DFT results

Mg6MnFeO8 [P4/mmm], sulfur-for-oxygen substitution (S(O)) (next to 6 Mg), 1 in 16 / PBEsol+DMFT / largest lasting moment of a d shell in the paramagnet: 4.822 μB / largest instantaneous moment of a d shell: 4.839 μB
rock-salt AlN, palladium-for-aluminum substitution (Pd(Al)), 1 in 27 / PBEsol+DMFT / largest lasting moment of a d shell in the paramagnet: 0.551 μB / largest instantaneous moment of a d shell: 1.120 μB
Mo4N3 [Imm2] / PBEsol+DMFT / largest lasting moment of a d shell in the paramagnet: 0.077 μB / largest instantaneous moment of a d shell: 1.713 μB
NbTeBr3 [P2/c] / PBEsol+DMFT / largest lasting moment of a d shell in the paramagnet: 0.021 μB / largest instantaneous moment of a d shell: 1.592 μB
BaNiSi [P4/nmm] / PBEsol+DMFT / largest lasting moment of a d shell in the paramagnet: 0.059 μB / largest instantaneous moment of a d shell: 0.980 μB / mass enhancement of the quasiparticles: 1.100
Co4Zn [I4/m], (110) surface, 11.8 Å film / PBEsol+DMFT / largest lasting moment of a d shell in the paramagnet: 1.575 μB / largest instantaneous moment of a d shell: 1.831 μB / mass enhancement of the quasiparticles: 3.671
Hf3Zr4VN8 [R-3m], neutral nitrogen vacancy (Vac(N)) (next to 3 Hf and 3 Zr), 32-atom cell / PBEsol+DMFT / largest lasting moment of a d shell in the paramagnet: 1.930 μB / largest instantaneous moment of a d shell: 2.418 μB
Nb3Ni [Pm-3n] / PBEsol+DMFT / largest lasting moment of a d shell in the paramagnet: 0.108 μB / largest instantaneous moment of a d shell: 1.744 μB / mass enhancement of the quasiparticles: 1.206
V2Cr2GaSe8 [Imm2], neutral Se vacancy (next to 2 Cr and 1 V), 26-atom cell / PBEsol+DMFT / largest lasting moment of a d shell in the paramagnet: 3.746 μB / largest instantaneous moment of a d shell: 3.899 μB
FeIr2Rh(110) [Pmm2], 4.3 Å film / PBEsol+DMFT (remark: not the ground state) / largest lasting moment of a d shell in the paramagnet: 2.410 μB / largest instantaneous moment of a d shell: 2.731 μB
BaCuCrTeS2 [P2_1/m] / PBEsol+DMFT / largest lasting moment of a d shell in the paramagnet: 3.308 μB / largest instantaneous moment of a d shell: 3.504 μB
GdNi4Ge [Cmmm] / PBEsol+DMFT / largest lasting moment of a d shell in the paramagnet: 0.070 μB / largest instantaneous moment of a d shell: 1.011 μB / mass enhancement of the quasiparticles: 1.335
CsVS2(100) [C2/c], 10.2 Å film / PBEsol+DMFT / largest lasting moment of a d shell in the paramagnet: 0.930 μB / largest instantaneous moment of a d shell: 1.905 μB / mass enhancement of the quasiparticles: 2.223
orthorhombic SiS2 [Ibam], rhodium-for-silicon substitution (Rh(Si)), 25% Rh / PBEsol+DMFT / largest lasting moment of a d shell in the paramagnet: 0.569 μB / largest instantaneous moment of a d shell: 1.331 μB
Co5Ni2Al7 [P-1] / PBEsol+DMFT / largest lasting moment of a d shell in the paramagnet: 0.281 μB / largest instantaneous moment of a d shell: 1.336 μB
MnNi6Ga [P4/mmm] / PBEsol+DMFT / largest lasting moment of a d shell in the paramagnet: 3.397 μB / largest instantaneous moment of a d shell: 3.597 μB